Benchmark for parabrandtite (Ca2Mn(AsO4)2·2H2O)

Density: calculated: r2SCAN+U 3.62 g/cm³ | lab: 3.55 g/cm³ (parabrandtite, measured specific gravity); 3.6 g/cm³ (parabrandtite, calculated from X-ray cell)